Calculated properties

According to ωB97X-D3(BJ), the product complex of the gas-phase ligand exchange TiH3F + SiH4 → TiH4 + SiH3F (singlet) has an entropy difference ΔS vs. free reactants (298 K, 1 bar) of -141.1 J/(mol K), a Ti–Si bond length (additional bond between the reactants) of 2.45 Å, a MBO of the extra Ti–Si bond between the two reactants of 0.62, a Ti–H bond length (additional bond between the reactants) of 1.95 Å, a MBO of the extra Ti–H bond between the two reactants of 0.29 and a H–Si bond length (additional bond between the reactants) of 1.73 Å. At the PBEsol level, the band of the antisymmetric C-H stretch of CH3 bonded to Ga (2 modes per cell) at the reacting site after the step AlMe2* → AlMe* + Me* (earlier: AlMe3 monomer dissociates at its bond to Me) on bare a-InGaZnO4 (1.2 nm² cell) (remark: not checked against measurements; one small patch, and a learned potential made the glass; the product may have lower forms) shows a surface-normal component of the infrared intensity per cell of 0.3 km/mol. According to r2SCAN, Ag_i in a-SiN:H ([H] = 20 at.%) (charge +1, mean over cells' lowest sites) (remark: the glass is a bond-switching model; the guest binds to a flaw of the glass in some cells) has a QB(Ag) of 0.56 e and a net spin magnetization of 0.0 μB. At the r2SCAN level, a Zn atom (bonded to 4 O; 2.45 Å from the defect) at interstitial H (charge -1; as a hydroxyl; nearest metals In at 2.4 Å, Zn at 2.4 Å, In at 2.5 Å, Ga at 2.6 Å and In at 3.1 Å) in amorphous In-Ga-Zn oxide (In:Ga:Zn = 3:2:1) (remark: such values missed their lab check; a learned potential made the glass; metals trap two of the electrons, and in HSE06 such forms are almost never as stable as charge +1) shows a ⁶⁷Zn quadrupole coupling constant (C_Q) of -22.8 MHz and an electric-field-gradient (EFG) asymmetry η of 0.81. At the transition-state theory on RPBE with PBEsol's prefactor level, an adsorbed Pt monomer at a type-B step (triangular microfacet) on Rh(111) (remark: the same calculation in r2SCAN+rVV10 missed its lab check on barriers) shows a terrace hopping rate per path at 25 °C of 7.3e+08 s⁻¹, a terrace hopping rate per path at 100 °C of 3.4e+09 s⁻¹, a terrace hopping rate per path at 250 °C of 1.9e+10 s⁻¹ and a terrace hopping rate per path at 400 °C of 5.1e+10 s⁻¹. At the HSE06 on r²SCAN geometries level, an In atom (bonded to 5 O; 3.25 Å from the defect) at interstitial H (charge -1; as a hydroxyl; nearest metals In at 2.6 Å, In at 2.7 Å, In at 2.7 Å, In at 2.8 Å and In at 2.9 Å) in amorphous In2O3 (remark: such values missed their lab check, which had only other elements; a learned potential made the glass; it may ionize in a larger cell; metals trap two of the electrons, and in HSE06 such forms are almost never as stable as charge +1; includes a lasting rearrangement of the glass) shows a ¹¹⁵In NQCC (C_Q) of 193 MHz. According to PBEsol, the band of the O-H stretch of weakly hydrogen-bonded OH bonded to Si (one mode per cell) at the reacting site before the step Ta-O-H* + HfCl4 → Ta-O-HfCl3* + HCl (earlier: TaCl5 binds at O-H and loses Cl as HCl, then H2O replaces the grafted group's Cl with OH, releasing HCl (four times)) on SiO2(101) (α-cristobalite, 4.9 single silanols/nm²) (1.6 nm² cell) (remark: not checked against measurements; rough, from few k-points) has an in-plane IR intensity per cell (x + y) of 560 km/mol. According to r²SCAN+rVV10, single Zn atom on free-standing monolayer 1H-WSe2 with one Se of the top layer substituted by O (at the transition state for passing through) has a Δz from the sheet mid-plane (positive upward) of -0.46 Å, a QB(Zn) of 0.42 e, a Hirshfeld magnetic moment of Zn of 0.00 μB, a net spin magnetization of 0.0 μB, a minimum Zn–Se distance of 2.31 Å and a minimum Zn–W distance of 2.49 Å.